Calculated properties

* As1 N2 Ni4 Sb3 Sr4 in P1, no. 1: HSE (remark: doubtful: it includes the strain energy of another functional's geometry) energy of mixing from Sr2Ni2As2N and Sr2Ni2Sb2N in the C2/m structure 9.696 meV/atom